DFT results

DFT-r2SCAN predicts that LaPd2Ge (space group Pnma) has a states at the Fermi level of 0.40 per eV per atom.